Computed values

Calculations on a Mg–vacancy defect pair (Mg_Hf–V_O) in ordered Hf0.5Zr0.5O2 (space group #7) (at an O site coordinated by 2 Hf and 1 Zr (mean distance 2.11 Å), magnetic moment 1 μB in charge state +1 and 0 μB in charge state 0) with DD-r²SCAN (remark: one charge is never the lowest (negative U); the host also self-traps holes; from an extrapolated curve; such barriers missed their lab check, and real ones can be far lower) yield a height of the crossing point above the initial-state minimum in the configuration coordinate diagram, hole capture at q = 0 of 0.01 eV and a Marcus activation energy for hole capture by the defect in charge state 0 of 0.01 eV.